compound, symmetry, system, functional, remark, result
tetragonal scheelite BiVO4, #88, "(101) slab, film 14.0 angstroms in thickness", LDA, -, CBM depth below vacuum 4.0 eV
VSn4S3Se7, P3m1, "Bi substituting for Sn (site 2 of 4), 1 in 12", r2SCAN+D3(BJ), doubtful: it includes the strain energy of another functional's geometry, substitution energy E_sub 1.2 eV
RuCuAl4, I4/mmm, "neutral Al-on-Ru antisite, 24-atom cell, from the pure elements", optB88-vdW, -, formation enthalpy 2.4 eV
orthorhombic TiW2NbO8, #47, "neutral tungsten vacancy defect (Vac_W) (site 1 of 2), 36-site supercell", r²SCAN, -, average DOS within approximately ±0.4 eV of the Fermi level 0.368 states/eV per atom
monoclinic Zr2Cu2Ga3, #11, "neutral antisite copper on the gallium sublattice (Cu_Ga) (3-fold site), 28-site supercell", r²SCAN, -, average outward relaxation of the first-neighbor shell around the defect -0.040 angstrom; maximum host-atom displacement 0.071 angstrom
monoclinic Sb4Se3Te3, #8, "iodine on the tellurium site (I_Te) (site 2 of 3), 1 in every 9 substituted", PET-OMAD-S (machine-learned potential), doubtful: it includes the strain energy of another functional's geometry, substitution energy E_sub -0.1 eV
rhombohedral La2MnIr3, #166, "neutral antisite lanthanum on the manganese sublattice (La_Mn), 24-site supercell", r2SCAN+rVV10, -, average DOS within approximately ±0.4 eV of the Fermi level 0.600 states/eV per atom; spin polarization P close to the Fermi level -2.99 %; total spin moment per cell 9.829 μB; largest local magnetic moment (spin contribution) 3.472 μB
ScPtAg, P4/nmm, "(100) surface, 8.7 Å film", HSE06, doubtful: it includes the strain energy of another functional's geometry, surface energy σ 1.5 J/m²